DFT results

When interstitial H in amorphous In2O3 (in cells of 150 atoms) (150-atom cell, configuration 2, Fermi energy at the conduction band edge, ½H2 reference) is calculated with DD-PBE0 (remark: a learned potential made the glass; the activation energy is too high, to judge by measurements on In-Ga-Zn oxides), the ΔE_f(min) + ΔE_m(long-range) for charge state +1 is -0.14 eV.
We ran r2SCAN on r2SCAN+rVV10 geometries on c-CeO2(100) (fluorite, Fm-3m, free-standing slab, 6 cation layers) (with 3 adsorbed HF per face in a 29 Å² surface unit cell) (remark: not checked against measurements; some molecules are loosely bound and turn easily; sensitive to the arrangement of H) and found that its absolute electrostatic potential energy difference between the vacuum regions on either side of the slab is 0.00 eV.
We ran HISS on a vacancy on an O site with 2 La taking the place of 2 neighbouring Hf near the monoclinic HfO2(001)/a-SiO2 interface (at a depth of 0.2 Å in monoclinic HfO2 from interface 1) (remark: one site in one model; a metastable level in HSE06; the same calculation in HSE06 missed its lab check) and found that its ε(-1/-2) − E_VBM (monoclinic HfO2) is 4.03 eV.
When the second intermediate in the aqueous cleavage of the Si-N bond of Si(OSiH3)3-NHSiH3 (a cluster model of silicon oxynitride) by F⁻ with NH4⁺ (3 further explicit waters, etchant at 1 mol/L, its parts already together, associative path; at this point: adduct) is calculated with ωB97M-V/SMD//B3LYP-D4, the WBI(Si–N_leaving) is 0.44, the IAO net charge q(Si) of the central atom is 1.88 e, the IAO-derived partial atomic charge on the N being displaced is -0.95 e and the Wiberg bond order of the new Si–F bond is 0.48.
When P21/c Hf0.5Zr0.5O2 co-doped with 6.25% Y on the cation sublattice and 3.12% Cl on the anion sublattice (0 GPa, Hf15Zr15Y2O62Cl2 quasirandom supercell, single configuration) is calculated with HSE06, the average low-frequency dielectric constant at constant strain is 18.6, the lowest principal low-frequency permittivity at constant strain, electronic plus ionic is 15.9, the ε_2^S (static, ε_1^S ≤ ε_2^S ≤ ε_3^S, principal values) is 19.4 and the maximum principal value of the clamped static dielectric tensor (constant strain) is 20.3.
When an O atom (neighbours Zn at 1.91 Å (which has 4 O), Zn at 1.95 Å (4 O), Zn at 1.99 Å (4 O), Zn at 2.05 Å (4 O)) in amorphous Ga-Zn oxide (Ga:Zn = 1:5) (defect-free, quenched sample 7, 1 eV broadening, energy scale calibrated to ZnO's measured peak) is calculated with r2SCAN with half a core hole (remark: not checked against measurements; a learned potential made the glass), the σ_peak (O K-edge absorption, 1st of 2 peaks) is 1.14 Mb and the O K-edge XAS intensity at the top of peak 2 of 2 (as a cross section) is 0.54 Mb.
When the ligand transfer F* + AlCl(CH3)2 → Cl* + AlF(CH3)2, which hands Cl to a top Hf atom (originally bonded to 6 F) on amorphous HfOF2 (1.39 nm² cell) is calculated with transition-state theory on r2SCAN+rVV10 (remark: this method missed its lab check on barriers; a lower path may exist; one site of one small amorphous model; the barrier may be largely the molecule's release from another site; the products lie above the transition state), the log10 of the kinetic constant in s⁻¹ for the adsorbed molecule passing over the barrier at 150 °C is -0.9, the log10 of the kinetic constant in s⁻¹ for the adsorbed molecule passing over the barrier at 250 °C is 1.5 and the log10 of the kinetic constant in s⁻¹ for the adsorbed molecule passing over the barrier at 350 °C is 3.1.
We ran DD-PBE0 on HSE06 geometries on W on Hf's site next to a vacancy of O in HfZrO4 (Pc) (polar orthorhombic phase, Hf and Zr in alternate (001) planes, charge 0, spin 1, on the O site with 2 Hf and 2 Zr at a mean 2.19 Å, about C1 symmetry, nucleus: Zr with 6 O at 2.04 to 2.36 Å, 3.3 Å from the atom with the most spin) (remark: not checked against measurements) and found that its quadrupolar coupling constant of ⁹¹Zr is -24.8 MHz.
We ran rev-vdW-DF2 on the band of the bend of OH bonded to two Al (the lower in wavenumber of 2 such; 2 modes per cell) at the reacting site before the step O-H* + Ru(EtCp)2 → O-Ru(EtCp)* + EtCpH on hydroxylated α-Al2O3(0001), with 15.3 bridging OH per nm² (1.4 nm² cell) (remark: not checked against measurements; less sure, as it couples to atoms that were held) and found that its infrared intensity I_⊥ (per cell, field perpendicular to the surface plane) is 3.3 km/mol.
When the gas-phase dissociative ionization e⁻ + TiEt4 → TiEt3 + C2H5⁺ + 2 e⁻ is calculated with r2SCAN-D4//ωB97X-D3(BJ) (remark: not checked against measurements), the thermochemical threshold at 0 K is 10.77 eV.
We ran r2SCAN+rVV10 on a gain peak (mostly the O-H stretch of weakly hydrogen-bonded OH bonded to Si) in the infrared difference spectrum (after less before, reacting groups only, field normal to the surface, 20 cm-1 line width) of the step O-HfI3* + H → O-HfI2* + HI (earlier: HfI4 binds at O-H and loses I as HI) on α-cristobalite SiO2(101) with 4.9 single silanols per nm² (1.6 nm² cell) (remark: such values missed their lab check in r2SCAN+rVV10; the product may have lower forms) and found that its harmonic wavenumber is 3552 cm⁻¹.
We ran r2SCAN on a Ga atom (bonded to 4 O at 1.83 to 1.87 Å) (the lower in coupling of 2 such) in amorphous In-Ga-Zn-O (In:Ga:Zn = 1:4:1) (defect-free quenched configuration #8) (remark: such values missed their lab check; a learned potential made the glass) and found that its ⁷¹Ga C_Q is -13.4 MHz and its η_Q is 0.36.